Ge6SeTe5 (Cm) by GGA-PBEsol → cell volume per atom 25.4 Å^3/atom